Computed values

transition-state theory on ωB97M-V//r²SCAN+rVV10 gives the reaction O-H* + Mo(NMe2)4 → O-Mo(NMe2)3* + HNMe2 (Mo(NMe2)4 = tetrakis(dimethylamido)molybdenum) at a full inhibitor layer of (dimethylamino)trimethylsilane (bound by SiMe3(NMe2) + H* → SiC3H9* + C2H7N; 2.8 per nm²) on a-SiO2 with an OH site density of 4.1 sites/nm² (at a gas pressure of 10 Pa, in a 1.45 nm² simulation cell) (remark: not checked against measurements; from a constrained structure, not a true saddle; one patch of a glass that a learned potential made; the slab has a lower form; with estimated vibrations) a log10 of the net rate per site in s⁻¹, ignoring competing reactions (150 °C) of -25.9, a log10 of the net rate per site in s⁻¹, ignoring competing reactions (250 °C) of -21.9 and a log10 of the net rate per site in s⁻¹, ignoring competing reactions (350 °C) of -19.2.
transition-state theory on r²SCAN+rVV10 gives the reaction O-H* + Hf(NEtMe)4 → O-Hf(NEtMe)3* + HNEtMe (Hf(NEtMe)4 = tetrakis(ethylmethylamido)hafnium) on β-Si3N4(0001) with 6.0 OH and 6.0 NH per nm² (1.50 nm² cell, gas at 10 Pa) (remark: this method missed its lab check on sticking probabilities; an upper limit; no saddle was found; the slab has a lower form) a log10 of the net rate per site in s⁻¹, ignoring competing reactions (150 °C) of 4.1, a log10 of the net rate per site in s⁻¹, ignoring competing reactions (250 °C) of 4.1, a log10 of the net rate per site in s⁻¹, ignoring competing reactions (350 °C) of 4.0 and a log10 of the net rate per site in s⁻¹, ignoring competing reactions (450 °C) of 4.0.